DFT results

α-Al2O3 (space group R-3c), vacancy–Zn complex (V_{Al}–Zn_{Al}) / HSE06 hybrid DFT (remark: Zn_Al–v_Al(0) can rearrange into a lower defect; Zn_Al–v_Al can rearrange into a lower defect; v_Al can rearrange into a lower defect) / complex binding energy for neutral pair from neutral constituents (positive if bound): 0.70 eV
monoclinic HfO2 (space group P2_1/c), Li–S complex (Li_{i}–S_{O}) / HSE06 hybrid DFT (remark: S_O–Li_i(+7) may not be converged; the host may rearrange around S_O–Li_i(+7); the host may rearrange around S_O(+6); S_O(+6) may not be converged; a level of S_O–Li_i may be missing) / complex binding energy for (S_{O}-Li_{i}) (q = +7) from S_{O} (q = +6) + Li_{i} (q = +1) (positive if bound): -1.19 eV